- AsSc$_5$Se$_5$(100) surface [C2/m], 5.7 Å thick: HSE12s electron work function 3.65 eV
- GeTi$_3$(010) surface [Cmcm], 9.1 Å thick: r²SCAN surface energy per unit area 1.84 J m⁻²
- As$_3$Ge$_2$Mg$_2$P [C2]: r²SCAN Debye characteristic temperature from elastic data 325.0 K
- Pt8Sb [I4/mmm], (100) surface, 8.4 Å film: HSE electron work function 5.20 eV